Calculated properties

We ran r2SCAN+rVV10 on SrH2Cl4 [Fdd2, no. 43] and found that its shear modulus is 4 GPa and its Young's modulus is 11 GPa.